Simulation summary

Formula  Space group  Functional  Calculated bandgap energy [eV]
Sc3RuZn8  R3m  r2SCAN  0.00